Calculated properties

Ca₅TeSe₄ (I4/m), (310) surface plane, Ca-terminated, with Ca₃TeSe₄ beneath, from the bulk band edges by r²SCAN+rVV10 => E_vac − E_CBM 2.6 eV